Simulation summary

Crystal; Case; Theory; Remark; Result
bare TiN(100); "surface Ti atom (bonded to 5 N, and to Si of the adsorbate; level with the adsorbate-free surface's top heavy atom) beside reacted SiH2Cl2 (split into ClH2Si (on Ti) and Cl (on Ti)), coverage 0.86 per nm²"; r2SCAN ΔSCF on r2SCAN+rVV10 geometries; "its lab check passed, but had no case like this; its calibration, in a metal, may not carry over; other products may be lower"; Ti 2p3/2 core-level binding energy relative to EF (calibrated against one experimental peak) 454.81 eV
clean (100) surface of TiC; -; RPBE ΔSCF on r2SCAN+rVV10 geometries; "its lab check passed, but had no case like this; its calibration, in a metal, may not carry over"; Ti 2p3/2 core-electron binding energy (CEBE) in the bulk interior, with respect to EF and calibrated to a single experimental line 454.32 eV